Calculated properties

compound & system & method & remark & result \\
\hline
α-cristobalite SiO$_2$(101) surface with 4.9 single silanol groups per nm² & band of the torsion of OH bonded to Si (2 modes per cell) at the reacting site before the step Zr-O-H* + HfCl4 → Zr-O-HfCl3* + HCl (earlier: ZrCl4 binds at O-H and loses Cl as HCl, then H2O replaces the grafted group's Cl with OH, releasing HCl (three times)), 1.6 nm² surface cell & rev-vdW-DF2 & not checked against measurements & infrared intensity I$_⊥$ (per cell, field perpendicular to the surface plane) 20 km/mol \\
β-Si3N4(0001) with 6.0 NH2 and 6.0 NH per nm² & band of the scissor of NH2 bonded to Si (mixed with the scissor of NH2 bonded to Hf; scissor of NH2 bonded to Hf and Si; 4 modes per cell) at the reacting site after the step N-HfCl(NH2)2* + NH3 → N-Hf(NH2)3* + HCl (earlier: HfCl4 binds at N-H and loses Cl as HCl, then NH3 replaces the grafted group's Cl with NH2, releasing HCl (twice)), 1.5 nm² cell & DFT-PBEsol & not checked against measurements; the product may have lower forms & infrared intensity I$_⊥$ (per cell, field perpendicular to the surface plane) 78 km/mol \\
Si(110) covered with hydrogen except at the reacting site & band of the Si-Si stretch of SiH3 bonded to Si (mixed with the Si-Si stretch of SiH2 bonded to two Si; motion of the slab's own bonds; one mode per cell) at the reacting site before the step Si2H5* → SiH* + SiH4(g) (at two bonded surface atoms (Si-Si2H5 and Si-H)), 1.3 nm² surface cell & DFT-PBEsol & not checked against measurements; less sure, as it couples to atoms that were held; rough, from few k-points & IR intensity per cell summed over both in-plane directions 7.0 km/mol \\
OH-terminated amorphous InGaZnO$_4$ (6.9 OH nm⁻²) & band of the Al-O stretch of O bonded to Al, Ga and Zn (mixed with the skeletal bend at Ga bonded to five O; one mode per cell) at the reacting site before the step O-AlMe(OiPr)* + H2O → O-Al(OH)(OiPr)* + CH4 (earlier: AlMe2(OiPr) monomer binds at O-H and loses Me as CH4), 1.2 nm² surface cell & rev-vdW-DF2 & not checked against measurements; one small patch, and a learned potential made the glass & infrared intensity I$_⊥$ (per cell, field perpendicular to the surface plane) 61 km/mol \\